Computed values

We ran HSE06 on r²SCAN geometries on an O atom (bonded to 2 In and 1 Ga at 1.86 to 2.14 Å) in a-InGaZnO<sub>4</sub> (low density, 4.75 g/cc) (defect-free, melt-quenched sample 8) (remark: such values missed their lab check; a learned potential made the glass) and found that its NQCC C_Q for ¹⁷O is 4.94 MHz.